First-principles data

- orthorhombic MoNbTa6 [#65], neutral C interstitial, 32-atom cell, from the pure elements: rev-vdW-DF2 (remark: doubtful: it includes the strain energy of another functional's geometry) defect formation energy -1.10 eV